{"formula": "B diffusion along the Σ13 (431)[-111] symmetric tilt grain boundary in bcc Mo", "xc": "r2SCAN", "remark": "this method missed its lab check", "activation energy for migration of interstitial B along [-111] [eV]": 0.85, "activation energy for migration of interstitial B along [2-57] [eV]": 2.70}